RPBE gives the (010) surface of ThPt in Cmcm a C adsorption energy (RPBE) of 2.43 eV.